{"compound": "gas-phase reaction In(iPr-fmd)3 + H2O → In(OH)(iPr-fmd)2 + HiPr-fmd", "system": "iPr-fmd: N,N'-diisopropylformamidinato", "method": "PBE0-D3(BJ)", "remark": "not checked against measurements", "reaction enthalpy at 298 K [kJ/mol]": 52.6, "reaction entropy at 298 K and 1 bar [J/(mol K)]": 94}
{"compound": "gas-phase dissociation GaCl3(C2H4)⁻ → GaCl2(C2H4)⁻ (as loosely held pieces) + Cl", "method": "ωB97M-V//ωB97X-D3(BJ)", "remark": "not checked against measurements", "dissociation energy at 0 K [eV]": 3.32}
{"compound": "aluminum arsenide", "system": "Fe atom occupying an Al lattice site", "method": "HSE06", "remark": "this method missed its lab check on levels", "zero phonon line (electron capture at charge 0) [eV]": 1.25, "relaxation energy (electron capture at charge 0) [eV]": 0.13, "mean phonon energy (electron capture at charge 0) [meV]": 44, "lower bound on the Huang Rhys factor (electron capture at charge 0)": 2.9, "classical barrier to nonradiative capture (electron capture at charge 0) [eV]": 2.47, "emission peak if radiative (electron capture at charge 0) [eV]": 1.12}
{"compound": "cubic boron arsenide", "system": "interstitial P", "method": "r2SCAN", "remark": "the spin is unsure; a lower state may be missing", "unpaired electrons (charge +1)": 0.0, "unpaired electrons (charge 0)": 1, "unpaired electrons (charge -1)": 0.0, "local moment on the P atom (charge 0, in its PAW sphere) [μB]": 0.25}
{"compound": "gas-phase WFCl fragmenting into WF and atomic chlorine", "method": "ωB97M-V//ωB97X-D3(BJ)", "remark": "not checked against measurements; includes a large, rough spin-orbit shift; a ground state's spin is unsure", "bond dissociation energy at 0 K [eV]": 5.07}
{"compound": "gas-phase dissociative ionization e⁻ + ZnMe(OiPr) → Zn(OiPr) + CH3⁺ + 2 e⁻", "method": "r²SCAN-D4//ωB97X-D3(BJ)", "remark": "not checked against measurements", "thermochemical threshold energy at 0 K [eV]": 13.14}
{"compound": "NH2N* → NH2* + N* on ε-TaN(10-11) (N-terminated)", "method": "optB88-vdW//rev-vdW-DF2", "remark": "the same calculation in rev-vdW-DF2 missed its lab check", "activation barrier from the adsorbed reactant [eV]": 0.36}
{"compound": "Ti(CH3)Cl2* → TiCl2* + CH3* on Al-terminated Al3Ti(110)", "method": "optB88-vdW//rev-vdW-DF2", "remark": "this method puts whole depositions too far uphill", "reaction energy (each species adsorbed separately) [eV]": 0.24}
{"compound": "reaction cyclo[CH(Si)CHCHCHCH]* → (Cp)* + Si* on Si-terminated hexagonal MoSi2(10-11)", "method": "harmonic transition-state theory on optB88-vdW//rev-vdW-DF2", "remark": "the same calculation in rev-vdW-DF2 missed its lab check on barriers", "log10 of the forward rate constant in s⁻¹ (200 °C)": 1.3, "log10 of the forward rate constant in s⁻¹ (300 °C)": 3.6, "log10 of the forward rate constant in s⁻¹ (400 °C)": 5.2, "log10 of the backward rate constant in s⁻¹ (300 °C, per site at unit coverages)": 7.5}
{"compound": "α-cristobalite SiO2 (101) with silanol number αOH = 4.9 nm⁻² (single silanols)", "system": "C atom (in C8H13HfO; bonded to 3 H and Hf) of the adsorbed product of the step O-H* + Hf(MeCp)2Me(OMe) → O-Hf(MeCp)Me(OMe)* + MeCpH, surface coverage 0.61 nm⁻²", "method": "HSE06 ΔSCF on r²SCAN+rVV10 geometries", "remark": "its lab check passed, but had no case like this; the product may have lower forms", "core-level C 1s binding energy (from the vacuum level of the adsorbate-free surface, calibrated to one measured line) [eV]": 288.67}
{"compound": "cubic indium oxide", "system": "defect pair of a C atom occupying an O lattice site and an Al atom occupying an In lattice site, most stable configuration of each charge state", "method": "HSE06", "remark": "not checked against measurements", "change in formation energy at a hydrostatic volume change of -1.5% (charge +4, Fermi level at the valence band top) [meV]": 240, "change in formation energy at a hydrostatic volume change of +1.5% (charge +4, Fermi level at the valence band top) [meV]": -247, "change in formation energy at -2% biaxial strain in the (001) plane in the most favourable orientation (charge +4, Fermi level at the valence band top) [meV]": 180, "change in formation energy at +2% biaxial strain in the (001) plane in the most favourable orientation (charge +4, Fermi level at the valence band top) [meV]": -381, "change in formation energy at -1% strain under uniaxial stress along [110] in the most favourable orientation (charge +4, Fermi level at the valence band top) [meV]": -15, "change in formation energy at +1% strain under uniaxial stress along [110] in the most favourable orientation (charge +4, Fermi level at the valence band top) [meV]": -103}
{"compound": "gas-phase reaction SiMe2(NMe2)2 + HF → SiMeF(NMe2)2 + CH4", "method": "transition-state theory on CCSD(T)//PBE0-D3(BJ)", "remark": "not checked against measurements; the barrier from the reactants' complex may be much higher", "log10 of the rate per molecule in s⁻¹ under 100 Pa of the co-reactant (200 °C)": -14.0, "log10 of the rate per molecule in s⁻¹ under 100 Pa of the co-reactant (300 °C)": -11.2, "log10 of the rate per molecule in s⁻¹ under 100 Pa of the co-reactant (400 °C)": -9.2}
{"compound": "electron ionization of gaseous MnBr(CO) with neutral loss of MnBr to leave CO⁺ and 2 free electrons", "method": "B2GP-PLYP-D3(BJ)//ωB97X-D3(BJ)", "remark": "not checked against measurements; spin-contaminated", "thermochemical threshold energy at 0 K [eV]": 14.32}
{"compound": "electron-induced dipolar dissociation of gaseous MoF3Cl into F⁻ and MoF2Cl⁺", "method": "ωB97M-V//ωB97X-D3(BJ)", "remark": "not checked against measurements", "thermochemical threshold energy at 0 K [eV]": 10.48}
{"compound": "(Mg, Mo)-codoped w-AlN with Mg on 25% and Mo on 8.33% of cation sites", "system": "unstressed, one Al32Mg12Mo4N48 SQS, uniform polarity inversion across the flat-layer hexagonal state", "method": "HSE06 on r²SCAN+rVV10 geometries", "remark": "not checked against measurements; an electronic state is unsure; a structure wasn't relaxed in its final electronic state; sensitive to the k-mesh or electronic state", "switching barrier [meV per formula unit]": 107.1}
{"compound": "one Fe atom on free-standing monolayer h-BN with a divacancy", "system": "where it lands, in a periodic sheet of 70 atoms", "method": "r²SCAN+rVV10", "highest filled level relative to the vacuum (on the atom's side) [eV]": -5.16, "lowest empty level relative to the vacuum (on the atom's side) [eV]": -3.74}
{"compound": "B2 LuIr", "space_group": "Pm-3m", "system": "r2SCAN structure", "method": "LAK", "mean Fermi velocity [×10⁵ m/s]": 6.85}
{"compound": "gaseous WCl5(NCO)", "system": "name: pentachloro(isocyanato)tungsten", "method": "ωB97M-V//ωB97X-D3(BJ)", "change in the cation's energy on relaxing from the neutral's geometry [eV]": -1.16, "change in the anion's energy on relaxing from the neutral's geometry [eV]": -0.23}
{"compound": "the Al vacancy on Al-terminated D022 Al3Ta(101)", "system": "ideal cut, lowest-energy termination", "method": "RPBE + transition-state theory with r²SCAN vibrations", "remark": "the same calculation in r2SCAN missed its lab check on pure metals' adatoms; this ideal face wouldn't be stable in equilibrium", "log10 of the defect's own diffusion coefficient in cm²/s at 300 °C (along [010])": -7.9, "log10 of the surface mass-transport diffusivity δD in cm³/s at 100 °C (along [010], stoichiometric crystal)": -23.4, "log10 of the surface mass-transport diffusivity δD in cm³/s at 300 °C (along [010], stoichiometric crystal)": -19.1, "log10 of the surface mass-transport diffusivity δD in cm³/s at 400 °C (along [010], stoichiometric crystal)": -17.9}
{"compound": "C2H2 on Ir(211)", "method": "RPBE//rev-vdW-DF2", "remark": "the same calculation in rev-vdW-DF2 missed its lab check on binding energies", "harmonic free energy of adsorption at 10 Pa (200 °C) [eV]": -1.26, "harmonic free energy of adsorption at 10 Pa (300 °C) [eV]": -1.00, "harmonic free energy of adsorption at 10 Pa (400 °C) [eV]": -0.74}
{"compound": "gas-phase dissociative ionization e⁻ + IrMe(CO) → Ir(CO)⁺ + CH3 + 2 e⁻", "method": "B2GP-PLYP-D3(BJ)//ωB97X-D3(BJ)", "remark": "not checked against measurements; includes a large, rough spin-orbit shift", "thermochemical threshold energy at 0 K [eV]": 11.18}
{"compound": "InGaZnO4 (amorphous, low density, 5.53 g/cm³)", "system": "Ga atom (bonded to 4 O; 2.88 Å from the defect) at an O vacancy (charge 0; the missing O was bonded to 2 In and 1 Ga; nearest metals In at 1.9 Å, In at 2.0 Å, Ga at 2.9 Å, Zn at 3.9 Å and Zn at 4.0 Å)", "method": "LAK on r²SCAN geometries", "remark": "such values missed their lab check; a learned potential made the glass", "quadrupole coupling C_Q of ⁷¹Ga [MHz]": 32.8}
{"compound": "In-substituted wurtzite Al0.75Sc0.25N (8.33% cation-site substitution)", "system": "no applied stress, one SQS realization with cell contents Al32Sc12In4N48", "method": "LDA", "remark": "the same calculation in r2SCAN+rVV10 missed its lab check", "optical permittivity perpendicular to c": 5.33, "optical permittivity along c": 5.61}
{"compound": "the first transition state in the aqueous oxidation of the Si-Si bond of Si(OH)3-SiH3 (a cluster model of silicon) by H2O2 with F⁻", "system": "3 further explicit waters, etchant at 1 mol/L, its parts already together, multistep oxidation; at this point: Si-O forms and 2 H transfers", "method": "ωB97M-V/SMD//B3LYP-D4", "Si-Si Wiberg bond order (bond to the leaving group)": 0.86, "intrinsic atomic orbital charge on the central Si [e]": 1.51, "intrinsic atomic orbital charge on the leaving Si [e]": 0.29, "Si-O Wiberg bond order (forming bond)": 0.35}
{"compound": "the reaction Rh(CH2CHCH2)(CO)* → Rh(CH2CHCH2)* + CO* on Si-terminated MnP-type RhSi(011) (axes b < a < c)", "method": "rev-vdW-DF2", "remark": "this method puts whole depositions too far uphill", "reaction energy (each species adsorbed separately) [eV]": 0.40}
{"compound": "*Al(CH3)2ClF → *Al(CH3)2F + *Cl on the Al/Ir-terminated IrAl(110) facet", "method": "r²SCAN+rVV10//rev-vdW-DF2", "remark": "the same calculation in rev-vdW-DF2 missed its lab check; only an estimate, as no saddle converged", "activation barrier from the adsorbed reactant [eV]": 0.46}
{"compound": "gas-phase dissociative electron attachment e⁻ + MoO2Cl(OMe) → MoO2Cl⁻ + OCH3", "method": "r²SCAN-D4//ωB97X-D3(BJ)", "remark": "not checked against measurements; a ground state's spin is unsure", "thermochemical threshold energy at 0 K [eV]": 1.85}
{"compound": "ZrCp2Me2 adsorbed on bare Cu(111)", "system": "intact molecule, surface coverage 1.14 nm^-2", "method": "rev-vdW-DF2", "remark": "the same calculation in r2SCAN+rVV10 missed its lab check", "adsorption energy (negative if bound) [eV]": -0.73}
{"compound": "single strontium adatom on suspended monolayer WS2 (1H polytype) without defects", "system": "activated state for permeation through the membrane", "method": "r²SCAN+rVV10", "distance from the sheet's mid-plane [Å]": 0.40, "Bader charge of Sr [e]": 1.26, "Hirshfeld moment of Sr [μB]": 0.02, "net spin moment [μB]": 0, "shortest Sr-S distance [Å]": 2.61, "shortest Sr-W distance [Å]": 2.99}
{"compound": "loss of one H atom from adsorbed SiH2OCH3 to the surface, forming SiHOCH3* and H*, on Si-terminated TaSi2(10-12)", "method": "RPBE//rev-vdW-DF2", "remark": "the surface itself rearranges", "activation barrier from the adsorbed reactant [eV]": 0.38}
{"compound": "the fourth transition state in the aqueous cleavage of the Si-O bond of SiF3-OB(OH)2 (a cluster model of borosilicate glass) by HF2⁻", "system": "3 further explicit waters, etchant at 1 mol/L, associative path; at this point: Si-O breaks and H transfer", "method": "ωB97M-V/SMD//B3LYP-D4", "Si-O Wiberg bond order (bond to the leaving group)": 0.06, "intrinsic atomic orbital charge on the central Si [e]": 2.04, "intrinsic atomic orbital charge on the leaving O [e]": -0.76}
{"compound": "amorphous HfO2 with 6.7×10¹⁴ OH/cm²", "system": "reaction [C2H3O2]* + Hf(MeCp)2Me2 → Me* + [C2H3O2]Hf(MeCp)2Me* (Hf(MeCp)2Me2 = dimethylbis(methylcyclopentadienyl)hafnium) at a full inhibitor layer of acetic acid (bound by AcOH + OH* → C2H3O2* + H2O; 6.7 per nm²), 10 Pa gas pressure, 1.19 nm² cell", "method": "transition-state theory on HSE06-D3(BJ)//r²SCAN+rVV10", "remark": "not checked against measurements; from a constrained structure, not a true saddle; one patch of a glass that a learned potential made; with estimated vibrations", "Arrhenius activation energy of the reaction from the adsorbed state (250 °C) [eV]": 2.12, "log10 of the rate constant of the reaction from the adsorbed state in s⁻¹ (250 °C)": -9.1, "log10 of the forward rate per site in s⁻¹, ignoring the reverse reaction (250 °C)": -16.1}